InB4NAs4 (R3m, no. 160), -2.4% biaxial strain in the (10-10) plane; LDA; theoretical direct gap Eg,dir: 0.348 eV
HgZn2SeTe2 (Imm2, no. 44); WC; theoretical band gap: 0.3 eV
YZnP (P-6m2, no. 187); optPBE-vdW; formation enthalpy: -0.8 eV atom⁻¹
YRuCu (Imma, no. 74), +2% biaxial strain in the (001) plane; HSE06; average DOS within approximately ±0.2 eV of the Fermi level: 0.500 states/eV per atom; total energy per atom referenced to zero strain: 8.069 meV/atom; average in-plane normal stress (+ tensile, − compressive): 3.570 GPa
AuCdI3 (C2/m, no. 12); r²SCAN+D3(BJ); formation enthalpy: -0.6 eV atom⁻¹
CrSi2 (Fddd, no. 70); rev-vdW-DF2; formation enthalpy: -0.3 eV atom⁻¹ [experiment: CrSi2 (P6222): formation enthalpy = -23 kcal/mol (298 K)]
WV3C4 (Amm2, no. 38); TM (remark: doubtful: the cell isn't fully relaxed); average DOS within approximately ±0.2 eV of the Fermi level: 0.732 states/eV per atom
Mg4Sc4CoNi (Cmmm, no. 65); HSE06; formation enthalpy: -0.3 eV atom⁻¹
TiSn2S3Se3 (P3m1), on the lattice of ZrSn2S3Se3; rVV10 (remark: without LO-TO splitting); highest phonon wavenumber at q = 0 (without LO–TO splitting): 303 1/cm
CsKFeGeTe4 (I222, no. 23); PBE0-1/3; total magnetic moment per atom: 0.5 μ_B/atom
ordered Sn0.5Ge0.5Se0.5Te0.5 (R3m, no. 160), -3% biaxial strain in the (0001) plane; BEEF-vdW; total energy per atom referenced to zero strain: 10.56 meV/atom; average in-plane normal stress (+ tensile, − compressive): -1.770 GPa
CuGa3Sb2Se2 (P-4m2, no. 115); HSE06 (remark: without LO-TO splitting); highest phonon wavenumber at q = 0 (without LO–TO splitting): 250 1/cm
Al3PSb2 (I-4m2, no. 119); PET-OMat-S (machine-learned potential); volume: 27 Å3/atom
ZrLiAg (P4/nmm, no. 129); HSE06; formation enthalpy: 0.0 eV atom⁻¹
CdPbS2 (R3m, no. 160); PBEsol (remark: without LO-TO splitting); highest phonon wavenumber at q = 0 (without LO–TO splitting): 287 1/cm
ZnGdPtGe2 (I-4m2, no. 119), on the lattice of MgGdPtGe2; r2SCAN; lowest zone-center optical phonon frequency (negative if imaginary): 23.97 1/cm